{"compound": "Cr₄FeLiO₈", "space_group": "#216", "method": "r2SCAN+U", "shear modulus [GPa]": 78, "Young's modulus [GPa]": 202}
{"compound": "PtScZn", "space_group": "#63", "method": "r2SCAN", "shear modulus [GPa]": 54, "Young's modulus [GPa]": 142}
{"compound": "Mn₃Na₅O₁₀Sb₂", "space_group": "#1", "method": "r2SCAN+U", "shear modulus [GPa]": 50, "Young's modulus [GPa]": 126}
{"compound": "ScCrO4", "space_group": "Cmmm", "method": "r2SCAN+U", "shear modulus [GPa]": 95, "Young's modulus [GPa]": 247}
{"compound": "LiSc4Al3", "space_group": "Im-3m", "method": "r2SCAN", "shear modulus [GPa]": 50, "Young's modulus [GPa]": 122}
{"compound": "Au₃Pd₂Y₃", "space_group": "#123", "method": "r2SCAN+rVV10", "shear modulus [GPa]": 39, "Young's modulus [GPa]": 105}
{"compound": "Pd₂Pr₃Rh₇", "space_group": "#166", "method": "r2SCAN", "shear modulus [GPa]": 56, "Young's modulus [GPa]": 150}
{"compound": "Hf₆O", "space_group": "#148", "method": "r2SCAN", "shear modulus [GPa]": 78, "Young's modulus [GPa]": 197}